We ran HSE06 hybrid DFT on HgSb2Se2Cl2 [C2/m, #12] and found that its calculated energy band gap is 1.55 eV. We ran HSE06 hybrid DFT on the (11-20) surface of BeZn2Se2Te [P3m1] (4.0 Å film) and found that its calculated minimum vertical band gap is 3.619 eV. We ran DFT (PBEsol) on the (0 1 0) surface of magnesium sesquicarbide [C2/m, #12] (14.0 Å film) and found that its calculated energy band gap is 1.71 eV. When CaSnTeO6 [P312, #149] is calculated with DFT (PBEsol), the Debye temperature ΘD from the average sound velocity is 434.7 K. We ran DFT (PBEsol) on cubic perovskite strontium ferrate(IV) and found that its density of states within about 0.4 eV of the Fermi energy is 0.243 states/eV per atom, its spin polarization around the Fermi energy is -34.55 % and its largest single-site spin moment (m_max) is 2.664 μB. When SrFeO3 (Pm-3m) is measured, the ordered moment is 2.7 μB (cubic perovskite, for Fe, spiral order, near-stoichiometric oxygen). We ran r2SCAN meta-GGA on MgBeCd2Te4 [Cm, #8] and found that its me* is 0.14 m0. We ran DFT (PBEsol) on a neutral yttrium-on-aluminum antisite (YAl) (12-fold site) in YMn4Al8 [I4/mmm, #139] (26-atom cell, from the pure elements) and found that its formation energy is 2.66 eV. When Ru4Ir5 [I4/mmm, #139] is calculated with PET-OMAD-S (machine-learned potential) (remark: without LO-TO splitting), the highest optical phonon frequency at Γ is 240 1/cm. We ran HSE06 hybrid DFT on Nb2Au [P4/nmm] and found that its density of states within about 0.2 eV of the Fermi energy is 0.591 states/eV per atom. When the (1 0 0) surface of GaB2P3 [Imm2, #44] (10.1 Å film) is calculated with HISS, the calculated energy band gap is 1.71 eV. When Ti4RuFe3 [P4/mmm, #123] is calculated with r2SCAN meta-GGA, the calculated energy band gap is 0.00 eV. We ran MACE-MPA-0 (machine-learned potential) on IrCo2Pt [P4/nmm, #129] (remark: without LO-TO splitting) and found that its highest optical phonon frequency at Γ is 209 1/cm. We ran r2SCAN meta-GGA on the (101) surface of BaMg2Bi2 [I4/mmm] (8.8 Å film) and found that its surface energy is 0.48 J m⁻². We ran r2SCAN meta-GGA on the (1 1 0) surface of Ta8Nb [I4/mmm, #139] (7.0 Å film) and found that its work function Φ is 4.89 eV. We ran DFT (PBEsol) on the (1 0 0) surface of TaAlB [Cmcm, #63] (6.6 Å film) and found that its surface energy is 3.04 J m⁻². When Rb2AsOF5 [I4mm, #107] is calculated with DSH, the calculated energy band gap is 9.20 eV. When a neutral molybdenum vacancy (VMo) (site 1 of 3) in ordered Nb2W0.5Mo2.5 [P4/mmm, #123] (40-atom cell) is calculated with r2SCAN meta-GGA, the mean radial displacement of the defect's first coordination shell (positive outward) is -0.018 angstrom and the displacement d_max of the most displaced host atom is 0.023 angstrom. We ran HSE06 hybrid DFT on a neutral Sc vacancy in YScPd2 [Fm-3m] (32-atom cell, from the pure elements) (remark: doubtful: it includes the strain energy of another functional's geometry) and found that its formation energy is 1.64 eV. We ran HSE06 hybrid DFT on the (3 1 1) surface of diamond cubic silicon (13.1 Å film, hydrogen-capped) and found that its calculated minimum vertical band gap is 1.891 eV and its surface energy referenced to the bulk and molecular H2 is 0.350 J m⁻². In the lab, bulk Si (diamond, Fd-3m) shows a smallest direct gap of 3.4 eV (approximate). We ran HSE06 hybrid DFT on IrCo2Ga [F-43m, #216] and found that its total magnetic moment per atom is 0.87 μ_B/atom. When a tungsten-for-germanium substitution (WGe) (site 2 of 2) in germanium(IV) sulfide [Fdd2, #43] (1 in 12) is calculated with MACE-MPA-0 (machine-learned potential) (remark: doubtful: it relaxed to a cell whose proportions differ from the given one's by over 8%), the ΔE_sub is 0.35 eV. We ran r2SCAN+rVV10 on nickel metavanadate [Amm2, #38] and found that its largest single-site spin moment (m_max) is 1.636 μB. We ran optPBE-vdW on a neutral nickel-on-titanium antisite (NiTi) (15-fold site) in Ti10NiSnSb4 [C2, #5] (32-atom cell) and found that its density of states within about 0.4 eV of the Fermi energy is 1.058 states/eV per atom. We ran DFT (PBEsol) on a neutral yttrium vacancy (VY) in YCu4P2 [P4_2/mnm, #136] (28-atom cell) and found that its density of states within about 0.4 eV of the Fermi energy is 0.253 states/eV per atom. When NiAu2 [I4/mmm, #139] is calculated with DFT (PBEsol) (remark: without LO-TO splitting), the highest optical phonon frequency at Γ is 219 1/cm. We ran r2SCAN-L on a nickel-for-platinum substitution (NiPt) in Pt3In8Ga [Pm-3m, #221] (1 in 6) (remark: doubtful: it includes the strain energy of another functional's geometry) and found that its ΔE_sub is 1.15 eV. When KCdCl3 [Imma] is calculated with r2SCAN meta-GGA, the calculated maximum gap around the Fermi energy is 3.119 eV and the calculated ε(lowest unoccupied) − ε(highest occupied) is 3.119 eV. We ran r2SCAN meta-GGA on the (0 1 0) surface of NiV2Se4 [C2/m, #12] (6.7 Å film) and found that its average nearest-neighbor distance is 2.344 angstrom, its film thickness measured between the outermost atomic centers is 5.582 angstrom and its smallest interatomic separation is 2.269 angstrom. We ran DFT (PBEsol) on a (110) film of RhPdZnGa (about 8 Å thick, with Sn for the outermost Ga) and found that its work function Φ is 4.69 eV. When the (1 0 0) surface of Ti2Co2Cu [P4/mbm, #127] (10.0 Å film) is calculated with r2SCAN meta-GGA, the surface energy is 2.37 J m⁻². When the (1 0 0) surface of V3C [Pmmn, #59] (6.2 Å film) is calculated with r2SCAN meta-GGA (remark: doubtful: the run may have ended in a false, metastable or unconverged electronic or spin state), the density of states within about 0.2 eV of the Fermi energy is 0.832 states/eV per atom, the spin polarization around the Fermi energy is -13.37 % and the largest single-site spin moment (m_max) is 1.121 μB. When a lead-for-aluminum substitution (PbAl) (next to 6 Al, 4 Co and 4 Ni) in RuCoNiAl3 [P4mm, #99] (1 in 12) is calculated with DFT (PBEsol), the a-axis length is 2.970 angstrom, the c is 8.530 angstrom, the mean dopant–neighbour distance over the 14 closest atoms is 2.745 angstrom and the change in average atomic volume is 3.504 %.